| Compound | Space group | System | Functional | Largest atomic spin magnetic moment [μB] |
|---|---|---|---|---|
| FeI2O6 | P2_1 | - | r²SCAN | 3.650 |
| VS2 | - | sheet, on the lattice of NbS2 | GGA-PBEsol | 0.709 |